Simulation summary

According to LDA, the CaAuInGa (110) surface (space group Cmc2$_1$, #36) (film thickness 4.2 Å) (remark: doubtful) has a DOS within ~0.2 eV of E$_F$ of 0.822 states/eV per atom.
At the r2SCAN level, a neutral arsenic-on-gallium antisite (site 1 of 4) in ordered Ga$_{0.5}$Al$_{0.5}$As$_{0.125}$Sb$_{0.875}$ (space group P1, #1) (32-site supercell) shows an average outward displacement of the defect's nearest neighbors of 0.116 angstrom and a displacement d$_{max}$ of the most displaced host atom of 0.179 angstrom.
At the PBEsol level, a chlorine atom occupying a sulfur lattice site (site 2 of 4) in a sheet of ordered Hf$_{0.8}$Zr$_{0.2}$S$_{1.6}$Te$_{0.4}$ (sublattice concentration 1/24) shows a work function of 5.03 eV.
At the r2SCAN level, ScAuGa (space group P6$_3$/mmc, #194) shows an average volume per atom of 18.2 A^3/atom.
According to SevenNet-0 (machine-learned potential), Zn2OS (space group I-42d) has a modulus of rigidity (Hill average) of 31.23 GPa, a VRH-averaged elastic modulus E of 83.09 GPa, a single-crystal elastic constant C11 of 108.9 GPa, a single-crystal elastic constant C12 of 69.46 GPa, a single-crystal elastic constant C13 of 70.38 GPa and a single-crystal elastic constant C33 of 97.12 GPa.
According to PBEsol+DMFT, a (100)-oriented film of ZrVSb (thickness ≈ 8 Å, indices referred to the ordered cell, P substituted for the outermost Sb) has a maximum dynamically screened moment of a d shell in the paramagnetic state of 2.148 μ_B and a highest instantaneous on-site magnetic moment of the d electrons of 2.788 μ_B.
According to HSE06, a neutral phosphorus-site vacancy (site 5 of 7) in Ga$_4$B$_3$P$_7$ (space group Cm, #8) (42-site supercell) has a computed maximum gap around the Fermi energy of 0.486 eV, a computed energy separation between the highest filled and lowest empty states of 0.486 eV, a net spin magnetization integrated over the cell of 1 μ_B and a largest atomic spin magnetic moment of 0.325 μ_B.
According to HSE12s, the IrNiCu$_2$ (110) surface (space group P4mm, #99) (film thickness 9.2 Å) has a DOS within ~0.2 eV of E$_F$ of 0.702 states/eV per atom.
At the PET-MAD-S 1.6 (machine-learned potential) level, the FrAsSe$_3$ (100) surface (space group P2$_1$, #4) (film thickness 4.9 Å) shows a surface formation energy of 0.35 J/m².
According to PBEsol, V$_2$Al$_3$ (space group P4$_1$32, #213) has a formation energy per atom of -0.14 eV/atom.
At the PBEsol level, the ordered NiGe$_{0.25}$Si$_{0.75}$ (100) surface (space group Pmn2$_1$, #31) (film thickness 8.3 Å) shows a DOS within ~0.2 eV of E$_F$ of 0.412 states/eV per atom.
According to BEEF-vdW, a molybdenum atom occupying a tungsten lattice site in Nb$_5$WC$_3$ (space group P3m1, #156) (sublattice concentration 1/4) has a DOS within ~0.4 eV of E$_F$ of 0.453 states/eV per atom.